{"compound": "Ta3W2Al6", "space_group": "Cmmm", "method": "GGA-PBEsol", "remark": "doubtful: the cell and its end members may not have kept one structure", "formation energy referenced to the Cmmm phases of Ta5Al6 and W5Al6 [meV per atom]": -6.375}